DFT results

hydrogenated a-SiCN containing 39 atom % H (Si36N22C28H54 supercell), reaction Si-CH3 + HF → Si-F + CH4 of one molecule with one Si-CH3 bond, at one 1.86 Å bond picked as typical, with the attacked Si bonded to 3 N and 1 C, and the leaving C to 3 H and 1 Si at angles of 109°, 112° and 113° to the bond, in the product
functional: r²SCAN+rVV10
remark: the glass is a bond-switching model
distance from the attacked Si to the molecule's F: 1.61 Å